Relaxed structures from a DFT study of Y on Ir's site at the 1/2⟨110⟩ 60° dislocation in Ir (Fm-3m)

They can include metastable forms and reference structures, such as a clean host or a free molecule. Learned potentials proposed many of the starting structures, and made any amorphous part.

The defect in the dipole's cell (Ir629Y), relaxed in PBEsol with the first 417 atoms held:
630
Lattice="41.2196 0 -0.6772 1.2199 26.5685 0.7014 0 0 8.1259" pbc="T T T"
Ir 34.02 0.874 -0.262
Ir 29.19 1.041 -0.292
Ir 24.336 1.26 -0.314
Ir 38.848 0.854 -0.192
Ir 35.643 3.057 -0.193
Ir 30.854 3.17 -0.224
Ir 26.027 3.374 -0.24
Ir 32.51 5.323 -0.163
Ir 27.737 5.492 -0.171
Ir 22.82 5.698 -0.175
Ir 40.429 3.069 -0.131
Ir 37.247 5.254 -0.142
Ir 24.94 7.872 -0.109
Ir 20.484 8.04 -0.073
Ir 26.536 10.019 -0.053
Ir 16.011 7.983 0.024
Ir 21.998 10.23 -0.01
Ir 23.564 12.403 0.025
Ir 17.475 10.246 0.074
Ir 19.005 12.484 0.07
Ir 15.953 14.682 0.139
Ir 20.551 14.695 0.09
Ir 22.118 16.889 0.12
Ir 12.946 10.178 0.213
Ir 14.444 12.432 0.158
Ir 11.351 14.57 0.23
Ir 23.715 19.074 0.159
Ir 25.382 21.24 0.206
Ir 11.497 7.925 0.259
Ir 9.859 12.287 0.304
Ir 27.056 23.379 0.269
Ir 28.732 25.497 0.338
Ir 23.893 25.694 0.313
Ir 8.376 9.992 0.387
Ir 5.27 12.09 0.448
Ir 6.76 14.384 0.36
Ir 2.274 7.549 0.544
Ir 6.922 7.704 0.468
Ir 3.773 9.811 0.503
Ir 2.463 0.949 0.604
Ir 3.997 3.19 0.607
Ir 0.762 5.301 0.563
Ir 5.506 5.436 0.586
Ir 7.292 1.122 0.678
Ir 8.803 3.365 0.669
Ir 10.305 5.602 0.677
Ir 12.145 1.304 0.775
Ir 17.028 1.386 0.948
Ir 13.699 3.519 0.879
Ir 21.9 1.357 1.022
Ir 18.641 3.585 1.041
Ir 36.431 0.846 1.119
Ir 31.609 0.943 1.074
Ir 26.766 1.15 1.052
Ir 33.252 3.097 1.143
Ir 28.447 3.265 1.122
Ir 23.597 3.489 1.104
Ir 15.245 5.711 1.092
Ir 38.034 3.048 1.187
Ir 34.88 5.274 1.2
Ir 39.614 5.263 1.228
Ir 30.131 5.398 1.186
Ir 25.317 5.599 1.183
Ir 20.22 5.746 1.175
Ir 27.206 7.746 1.238
Ir 18.258 8.008 1.315
Ir 22.705 7.995 1.259
Ir 24.265 10.141 1.319
Ir 2.131 25.277 1.271
Ir 19.733 10.259 1.379
Ir 21.284 12.469 1.398
Ir 22.851 14.649 1.43
Ir 5.482 23.209 1.39
Ir 6.988 25.452 1.382
Ir 13.752 7.978 1.495
Ir 15.216 10.219 1.49
Ir 16.726 12.467 1.462
Ir 13.652 14.636 1.533
Ir 18.251 14.704 1.465
Ir 24.428 16.827 1.468
Ir 15.171 16.891 1.512
Ir 19.802 16.921 1.481
Ir 12.038 19.034 1.535
Ir 16.707 19.131 1.51
Ir 21.382 19.122 1.511
Ir 8.789 21.141 1.481
Ir 13.537 21.285 1.504
Ir 18.272 21.353 1.531
Ir 10.291 23.387 1.456
Ir 15.081 23.522 1.514
Ir 11.82 25.629 1.454
Ir 12.154 12.372 1.579
Ir 9.054 14.484 1.645
Ir 10.546 16.768 1.584
Ir 7.398 18.868 1.626
Ir 23.007 21.306 1.554
Ir 24.653 23.467 1.613
Ir 19.867 23.557 1.579
Ir 16.652 25.742 1.564
Ir 21.483 25.749 1.647
Ir 9.222 7.81 1.74
Ir 10.664 10.097 1.656
Ir 7.565 12.187 1.735
Ir 5.95 16.577 1.71
Ir 26.309 25.604 1.682
Ir 6.079 9.893 1.807
Ir 0.049 0.886 1.904
Ir 1.602 3.119 1.934
Ir 3.131 5.362 1.928
Ir 4.603 7.618 1.871
Ir 4.875 1.031 1.997
Ir 6.399 3.274 1.99
Ir 7.892 5.521 1.958
Ir 9.719 1.218 2.072
Ir 11.224 3.461 2.081
Ir 14.583 1.353 2.225
Ir 19.468 1.397 2.347
Ir 16.165 3.555 2.34
Ir 12.782 5.647 2.277
Ir 34.02 0.874 2.447
Ir 29.19 1.041 2.416
Ir 24.336 1.26 2.395
Ir 21.138 3.581 2.435
Ir 38.848 0.854 2.517
Ir 35.643 3.057 2.515
Ir 30.854 3.17 2.485
Ir 26.027 3.374 2.469
Ir 32.51 5.323 2.546
Ir 27.737 5.492 2.538
Ir 17.706 5.741 2.507
Ir 22.82 5.698 2.534
Ir 40.429 3.069 2.577
Ir 37.247 5.254 2.567
Ir 24.94 7.872 2.6
Ir 20.484 8.04 2.636
Ir 16.011 7.983 2.732
Ir 26.536 10.019 2.656
Ir 21.998 10.23 2.698
Ir 23.564 12.403 2.733
Ir 4.559 25.355 2.693
Ir 17.475 10.246 2.783
Ir 19.005 12.484 2.778
Ir 15.953 14.682 2.848
Ir 20.551 14.695 2.799
Ir 17.486 16.921 2.847
Ir 22.118 16.889 2.828
Ir 6.395 21.055 2.807
Ir 11.166 21.22 2.848
Ir 7.888 23.301 2.78
Ir 12.688 23.464 2.837
Ir 9.407 25.544 2.772
Ir 12.946 10.178 2.922
Ir 14.444 12.432 2.867
Ir 11.351 14.57 2.938
Ir 12.857 16.839 2.896
Ir 9.711 18.96 2.923
Ir 14.371 19.093 2.871
Ir 19.045 19.142 2.863
Ir 23.715 19.074 2.867
Ir 25.382 21.24 2.915
Ir 15.905 21.333 2.87
Ir 20.639 21.343 2.898
Ir 17.475 23.554 2.904
Ir 14.233 25.7 2.857
Ir 11.497 7.925 2.968
Ir 9.859 12.287 3.013
Ir 8.244 16.68 2.993
Ir 27.056 23.379 2.977
Ir 22.258 23.529 2.953
Ir 28.732 25.497 3.046
Ir 23.893 25.694 3.022
Ir 19.07 25.762 2.969
Ir 8.376 9.992 3.096
Ir 6.76 14.384 3.069
Ir 6.922 7.704 3.177
Ir 3.773 9.811 3.212
Ir 5.27 12.09 3.156
Ir 2.463 0.949 3.312
Ir 3.997 3.19 3.316
Ir 0.762 5.301 3.272
Ir 5.506 5.436 3.295
Ir 2.274 7.549 3.253
Ir 7.292 1.122 3.386
Ir 8.803 3.365 3.377
Ir 10.305 5.602 3.386
Ir 12.145 1.304 3.484
Ir 13.699 3.519 3.587
Ir 17.028 1.386 3.657
Ir 21.9 1.357 3.731
Ir 18.641 3.585 3.749
Ir 36.431 0.846 3.828
Ir 31.609 0.943 3.783
Ir 26.766 1.15 3.761
Ir 28.447 3.265 3.831
Ir 23.597 3.489 3.813
Ir 15.245 5.711 3.801
Ir 38.034 3.048 3.895
Ir 33.252 3.097 3.852
Ir 34.88 5.274 3.908
Ir 39.614 5.263 3.937
Ir 30.131 5.398 3.894
Ir 25.317 5.599 3.892
Ir 20.22 5.746 3.883
Ir 27.206 7.746 3.947
Ir 18.258 8.008 4.023
Ir 22.705 7.995 3.968
Ir 24.265 10.141 4.028
Ir 2.131 25.277 3.98
Ir 19.733 10.259 4.088
Ir 21.284 12.469 4.106
Ir 22.851 14.649 4.139
Ir 5.482 23.209 4.098
Ir 6.988 25.452 4.091
Ir 13.752 7.978 4.203
Ir 15.216 10.219 4.199
Ir 16.726 12.467 4.17
Ir 13.652 14.636 4.241
Ir 18.251 14.704 4.174
Ir 24.428 16.827 4.177
Ir 15.171 16.891 4.221
Ir 19.802 16.921 4.19
Ir 12.038 19.034 4.244
Ir 16.707 19.132 4.218
Ir 21.382 19.122 4.219
Ir 8.789 21.141 4.19
Ir 13.537 21.285 4.213
Ir 18.272 21.353 4.239
Ir 10.291 23.387 4.164
Ir 15.081 23.522 4.222
Ir 11.82 25.629 4.163
Ir 12.154 12.372 4.288
Ir 10.546 16.768 4.292
Ir 7.398 18.868 4.335
Ir 23.007 21.306 4.263
Ir 24.653 23.467 4.322
Ir 19.867 23.557 4.287
Ir 16.652 25.742 4.273
Ir 9.222 7.81 4.449
Ir 10.664 10.097 4.365
Ir 7.565 12.187 4.444
Ir 9.054 14.484 4.353
Ir 5.95 16.577 4.419
Ir 26.309 25.604 4.39
Ir 21.483 25.749 4.355
Ir 6.079 9.893 4.516
Ir 0.049 0.886 4.613
Ir 1.602 3.119 4.642
Ir 3.131 5.362 4.637
Ir 4.603 7.618 4.579
Ir 4.875 1.031 4.705
Ir 6.399 3.274 4.699
Ir 7.892 5.521 4.667
Ir 9.719 1.218 4.78
Ir 11.224 3.461 4.79
Ir 14.583 1.353 4.933
Ir 16.165 3.555 5.048
Ir 12.782 5.647 4.985
Ir 29.19 1.041 5.125
Ir 24.336 1.26 5.103
Ir 19.468 1.397 5.056
Ir 21.138 3.581 5.144
Ir 34.02 0.874 5.156
Ir 38.848 0.854 5.226
Ir 35.643 3.057 5.224
Ir 30.854 3.17 5.194
Ir 26.027 3.374 5.178
Ir 27.737 5.492 5.246
Ir 17.706 5.741 5.216
Ir 22.82 5.698 5.243
Ir 40.429 3.069 5.286
Ir 32.51 5.323 5.254
Ir 37.247 5.254 5.275
Ir 24.94 7.872 5.308
Ir 20.484 8.04 5.344
Ir 16.011 7.983 5.441
Ir 26.536 10.019 5.365
Ir 21.998 10.23 5.407
Ir 23.564 12.403 5.442
Ir 4.559 25.355 5.402
Ir 17.475 10.246 5.492
Ir 19.005 12.484 5.487
Ir 20.551 14.695 5.508
Ir 22.118 16.889 5.537
Ir 6.395 21.055 5.516
Ir 7.888 23.301 5.489
Ir 12.688 23.464 5.546
Ir 9.407 25.544 5.481
Ir 12.946 10.178 5.63
Ir 14.444 12.432 5.576
Ir 11.351 14.57 5.647
Ir 15.953 14.682 5.556
Ir 12.857 16.839 5.605
Ir 17.486 16.921 5.556
Ir 9.711 18.96 5.631
Ir 14.371 19.093 5.58
Ir 19.045 19.142 5.572
Ir 23.715 19.074 5.576
Ir 11.166 21.22 5.557
Ir 25.382 21.24 5.623
Ir 15.905 21.333 5.579
Ir 20.639 21.343 5.607
Ir 17.475 23.554 5.613
Ir 14.233 25.7 5.565
Ir 11.497 7.925 5.676
Ir 9.859 12.287 5.722
Ir 8.244 16.68 5.702
Ir 27.056 23.379 5.686
Ir 22.258 23.529 5.662
Ir 23.893 25.694 5.73
Ir 19.07 25.762 5.678
Ir 8.376 9.992 5.804
Ir 6.76 14.384 5.778
Ir 28.732 25.497 5.755
Ir 6.922 7.704 5.885
Ir 3.773 9.811 5.921
Ir 5.27 12.09 5.865
Ir 2.463 0.949 6.021
Ir 3.997 3.19 6.024
Ir 0.762 5.301 5.981
Ir 5.506 5.436 6.003
Ir 2.274 7.549 5.961
Ir 7.292 1.122 6.095
Ir 8.803 3.365 6.086
Ir 10.305 5.602 6.094
Ir 12.145 1.304 6.192
Ir 13.699 3.519 6.296
Ir 17.028 1.386 6.366
Ir 21.9 1.357 6.439
Ir 36.431 0.846 6.537
Ir 31.609 0.943 6.492
Ir 26.766 1.15 6.47
Ir 28.447 3.265 6.539
Ir 23.597 3.489 6.521
Ir 18.641 3.585 6.458
Ir 15.245 5.711 6.509
Ir 38.034 3.048 6.604
Ir 33.252 3.097 6.561
Ir 34.88 5.274 6.617
Ir 39.614 5.263 6.645
Ir 30.131 5.398 6.603
Ir 25.317 5.599 6.6
Ir 20.22 5.746 6.592
Ir 27.206 7.746 6.655
Ir 18.258 8.008 6.732
Ir 22.705 7.995 6.677
Ir 24.265 10.141 6.737
Ir 2.131 25.277 6.689
Ir 19.733 10.259 6.796
Ir 21.284 12.469 6.815
Ir 22.851 14.649 6.848
Ir 5.482 23.209 6.807
Ir 6.988 25.452 6.799
Ir 13.752 7.978 6.912
Ir 15.216 10.219 6.908
Ir 16.726 12.467 6.879
Ir 18.251 14.704 6.882
Ir 24.428 16.827 6.886
Ir 15.171 16.891 6.929
Ir 19.802 16.921 6.899
Ir 16.707 19.132 6.927
Ir 21.382 19.122 6.928
Ir 8.789 21.141 6.899
Ir 13.537 21.285 6.922
Ir 18.272 21.353 6.948
Ir 10.291 23.387 6.873
Ir 15.081 23.522 6.931
Ir 11.82 25.629 6.871
Ir 12.154 12.372 6.997
Ir 13.652 14.636 6.95
Ir 10.546 16.768 7.001
Ir 7.398 18.868 7.043
Ir 12.038 19.034 6.952
Ir 23.007 21.306 6.971
Ir 24.653 23.467 7.03
Ir 19.867 23.557 6.996
Ir 16.652 25.742 6.982
Ir 10.664 10.097 7.074
Ir 9.054 14.484 7.062
Ir 5.95 16.577 7.128
Ir 26.309 25.604 7.099
Ir 21.483 25.749 7.064
Ir 9.222 7.81 7.158
Ir 6.079 9.893 7.224
Ir 7.565 12.187 7.153
Ir 0.049 0.886 7.322
Ir 3.131 5.362 7.346
Ir 4.603 7.618 7.288
Ir 4.875 1.031 7.414
Ir 1.602 3.119 7.351
Ir 6.399 3.274 7.407
Ir 7.892 5.521 7.376
Ir 9.719 1.218 7.489
Ir 11.224 3.461 7.498
Ir 14.583 1.353 7.642
Ir 12.782 5.647 7.694
Ir 19.468 1.397 7.765
Ir 16.165 3.555 7.757
Ir 21.138 3.581 7.852
Ir 17.706 5.741 7.925
Ir 4.559 25.355 8.11
Ir 6.395 21.055 8.225
Ir 7.888 23.301 8.198
Ir 9.407 25.544 8.19
Ir 12.857 16.839 8.313
Ir 17.486 16.921 8.265
Ir 9.711 18.96 8.34
Ir 14.371 19.093 8.289
Ir 19.045 19.142 8.28
Ir 11.166 21.22 8.266
Ir 15.905 21.333 8.287
Ir 20.639 21.343 8.316
Ir 12.688 23.464 8.254
Ir 17.475 23.554 8.321
Ir 14.233 25.7 8.274
Ir 8.244 16.68 8.411
Ir 22.258 23.529 8.371
Ir 19.07 25.762 8.387
Ir 34.148 7.497 -0.119
Ir 38.823 7.466 -0.116
Ir 29.501 7.639 -0.12
Ir 35.734 9.693 -0.087
Ir 40.367 9.703 -0.112
Ir 31.113 9.805 -0.074
Ir 37.292 11.9 -0.067
Ir 38.81 14.151 -0.054
Ir 40.348 16.383 -0.078
Ir 41.808 18.63 -0.053
Ir 32.676 11.95 -0.036
Ir 28.114 12.177 -0.008
Ir 34.241 14.109 -0.004
Ir 29.701 14.343 0.034
Y 35.818 16.397 0.023
Ir 25.143 14.57 0.064
Ir 31.269 16.499 0.082
Ir 26.72 16.738 0.108
Ir 32.84 18.62 0.14
Ir 37.329 18.695 0.112
Ir 28.329 18.901 0.159
Ir 35.268 20.899 0.224
Ir 30.182 21.046 0.211
Ir 40.247 20.888 0.269
Ir 36.849 23.039 0.346
Ir 31.902 23.152 0.288
Ir 3.666 16.477 0.445
Ir 38.473 25.223 0.43
Ir 33.595 25.283 0.366
Ir 2.172 14.21 0.514
Ir 41.784 23.077 0.463
Ir 0.67 11.953 0.551
Ir 36.484 7.468 1.237
Ir 41.159 7.495 1.234
Ir 31.817 7.553 1.233
Ir 33.42 9.727 1.276
Ir 38.053 9.675 1.255
Ir 28.816 9.9 1.288
Ir 34.989 11.916 1.309
Ir 39.589 11.917 1.262
Ir 30.394 12.068 1.334
Ir 36.548 14.085 1.347
Ir 41.102 14.162 1.252
Ir 3.973 20.986 1.342
Ir 25.839 12.297 1.362
Ir 31.977 14.23 1.373
Ir 27.425 14.46 1.405
Ir 33.503 16.408 1.447
Ir 38.121 16.377 1.357
Ir 39.559 18.626 1.407
Ir 28.997 16.625 1.45
Ir 35.036 18.652 1.516
Ir 30.599 18.779 1.508
Ir 26.03 19 1.513
Ir 32.663 20.931 1.568
Ir 37.787 20.886 1.608
Ir 27.773 21.152 1.565
Ir 29.474 23.272 1.632
Ir 34.343 23.059 1.659
Ir 39.331 23.052 1.743
Ir 36.03 25.225 1.746
Ir 31.162 25.383 1.704
Ir 4.467 14.286 1.794
Ir 40.916 25.246 1.847
Ir 1.462 9.746 1.894
Ir 2.972 12.011 1.859
Ir 1.395 16.412 1.881
Ir 2.841 18.655 1.854
Ir 1.483 20.939 2.419
Ir 34.147 7.496 2.59
Ir 38.823 7.466 2.594
Ir 29.501 7.639 2.589
Ir 35.733 9.684 2.622
Ir 40.368 9.701 2.595
Ir 31.113 9.806 2.636
Ir 40.369 16.381 2.638
Ir 37.299 11.873 2.651
Ir 32.69 11.979 2.674
Ir 28.113 12.176 2.701
Ir 38.822 14.137 2.654
Ir 34.265 14.165 2.7
Ir 29.699 14.339 2.742
Ir 41.811 18.638 2.66
Ir 3.049 23.116 2.666
Ir 25.142 14.569 2.772
Ir 35.814 16.366 2.753
Ir 31.246 16.507 2.809
Ir 26.719 16.739 2.818
Ir 37.295 18.581 2.785
Ir 32.826 18.638 2.864
Ir 28.324 18.9 2.865
Ir 35.276 20.921 2.946
Ir 30.184 21.046 2.92
Ir 40.242 20.885 2.981
Ir 31.902 23.153 2.997
Ir 5.108 18.754 3.08
Ir 36.861 23.046 3.058
Ir 38.473 25.224 3.137
Ir 33.595 25.286 3.074
Ir 2.175 14.21 3.221
Ir 3.668 16.476 3.154
Ir 41.782 23.075 3.173
Ir 0.672 11.95 3.258
Ir 36.485 7.463 3.946
Ir 41.16 7.497 3.943
Ir 31.818 7.556 3.942
Ir 33.42 9.733 3.983
Ir 38.052 9.682 3.965
Ir 28.817 9.902 3.997
Ir 34.991 11.924 4.015
Ir 39.596 11.915 3.97
Ir 30.397 12.069 4.041
Ir 36.541 14.132 4.039
Ir 41.109 14.151 3.959
Ir 38.084 16.363 4.044
Ir 25.838 12.298 4.071
Ir 31.98 14.233 4.081
Ir 27.422 14.463 4.113
Ir 33.545 16.402 4.123
Ir 39.542 18.622 4.113
Ir 3.974 20.985 4.051
Ir 29.002 16.625 4.162
Ir 35.065 18.606 4.192
Ir 30.589 18.784 4.218
Ir 26.03 19.002 4.223
Ir 32.688 20.943 4.278
Ir 37.778 20.862 4.296
Ir 27.772 21.153 4.273
Ir 29.474 23.272 4.34
Ir 34.354 23.066 4.367
Ir 31.161 25.383 4.413
Ir 4.466 14.285 4.502
Ir 39.326 23.05 4.451
Ir 36.031 25.231 4.455
Ir 1.462 9.747 4.603
Ir 2.972 12.01 4.568
Ir 1.388 16.41 4.592
Ir 2.846 18.651 4.561
Ir 40.912 25.244 4.555
Ir 1.482 20.936 5.126
Ir 34.148 7.496 5.298
Ir 38.822 7.467 5.299
Ir 29.502 7.639 5.297
Ir 35.733 9.686 5.33
Ir 40.368 9.701 5.306
Ir 31.112 9.806 5.343
Ir 37.3 11.872 5.334
Ir 40.371 16.375 5.316
Ir 32.69 11.978 5.383
Ir 28.113 12.177 5.409
Ir 38.826 14.132 5.355
Ir 34.263 14.167 5.427
Ir 35.821 16.357 5.418
Ir 41.805 18.634 5.367
Ir 3.049 23.114 5.374
Ir 29.697 14.338 5.452
Ir 25.142 14.569 5.482
Ir 31.248 16.503 5.488
Ir 26.719 16.738 5.524
Ir 32.829 18.634 5.547
Ir 37.288 18.587 5.538
Ir 28.324 18.901 5.578
Ir 35.281 20.931 5.63
Ir 30.185 21.046 5.628
Ir 40.244 20.886 5.689
Ir 31.902 23.153 5.705
Ir 5.108 18.754 5.79
Ir 36.856 23.052 5.76
Ir 38.471 25.225 5.847
Ir 33.595 25.284 5.783
Ir 2.175 14.209 5.933
Ir 3.667 16.475 5.86
Ir 41.785 23.075 5.881
Ir 0.671 11.951 5.97
Ir 36.484 7.467 6.655
Ir 41.159 7.496 6.651
Ir 31.817 7.553 6.651
Ir 33.42 9.729 6.689
Ir 38.052 9.675 6.677
Ir 28.816 9.9 6.706
Ir 34.99 11.918 6.72
Ir 39.588 11.916 6.681
Ir 30.394 12.068 6.748
Ir 36.552 14.081 6.719
Ir 41.102 14.162 6.67
Ir 38.125 16.36 6.713
Ir 25.838 12.297 6.779
Ir 31.975 14.228 6.79
Ir 27.424 14.46 6.822
Ir 33.504 16.399 6.809
Ir 39.55 18.62 6.818
Ir 3.975 20.985 6.76
Ir 28.997 16.627 6.872
Ir 35.036 18.676 6.884
Ir 30.6 18.779 6.925
Ir 26.029 19.001 6.932
Ir 32.66 20.93 6.985
Ir 37.791 20.9 6.981
Ir 27.772 21.152 6.982
Ir 29.474 23.273 7.049
Ir 34.345 23.059 7.081
Ir 31.162 25.383 7.121
Ir 4.466 14.287 7.211
Ir 39.333 23.055 7.162
Ir 36.029 25.225 7.164
Ir 1.461 9.747 7.312
Ir 2.972 12.011 7.277
Ir 1.393 16.412 7.302
Ir 2.842 18.654 7.268
Ir 40.916 25.247 7.263
Ir 1.484 20.936 7.837
Ir 3.049 23.115 8.082
Ir 5.107 18.754 8.498
